First-principles data

| crystal | space group | method | magnetic moment [Bohr magnetons per atom] |
|---|---|---|---|
| EuNiIn₂ | Cmcm | r²SCAN | 1.78 |
| BaScAu | P4/nmm | r²SCAN | 0.00 |
| SrMgNi₄ | F4̄3m | r²SCAN | 0.24 |
| Ca₂CuUS₅ | Cmc2₁ | r²SCAN | 0.00 |
| CrPt3Cu2 | Cmmm | r²SCAN | 0.00 |
| CrMnFe₂ | F4̄3m | r²SCAN | 1.24 |
| ZnV₂O₄ | P1 | r2SCAN+U | 0.14 |
| Li₄Ce₃Sn₄ | Immm | r²SCAN | 0.00 |
| K₂PaCl₆ | C2/m | r2SCAN+rVV10 | 0.11 |
| La₄CoIn₁₂ | Im3̄m | r²SCAN | 0.00 |
| MnTi(PO₄)₂ | P2₁/m | r2SCAN+U | 0.00 |
| KCoMnS₃ | P2₁/m | r²SCAN | 0.00 |
| Fe₆Co₂N | I4/mmm | r²SCAN | 2.26 |
| Yb(CO₃)(OH) | P2₁2₁2₁ | r²SCAN | 0.14 |
| Pu₂(SO₄)₃ | C2/c | r2SCAN+U | 0.59 |
| Cs₂RbCrOF₅ | Fmm2 | r2SCAN+U | 0.20 |
| RbU(BO₃)₂ | R3̄ | r2SCAN+U | 0.00 |
| Ba₄NpHf₃O₁₂ | Im3̄m | r2SCAN+U | 0.00 |
| V₃MnGa₂C₂ | P3m1 | r²SCAN | 0.36 |
| Rb₃TlCu₂F₉ | P3̄m1 | r²SCAN | 0.00 |
| Sc₂Co₃ | Immm | r²SCAN | 0.00 |
| Y₃CoPd | P2₁/m | r²SCAN | 0.00 |
| Gd3YO6 | R-3 | r²SCAN | 0.00 |
| Nb₅VMn₄ | P4/mmm | r²SCAN | 0.00 |
| Mn₃Al₉Ge | P6₃/mmc | r²SCAN | 0.00 |
| BeMoF₅ | C2/c | r2SCAN+U | 0.00 |
| KUAu₂Sb₂ | P3̄m1 | r2SCAN+rVV10 | 0.00 |
| KTl₂NpF₈ | I4̄m2 | r2SCAN+U | 0.17 |
| Tl₂CdIn₃F₁₂ | R3̄m | r²SCAN | 0.00 |
| Tl₂Ag₅F₁₂ | P1̄ | r²SCAN | 0.00 |
| CsInNbCl6 | C2/c | r2SCAN+rVV10 | 0.11 |
| Cs2CrBr2Cl4 | Fmmm | r2SCAN+U+rVV10 | 0.22 |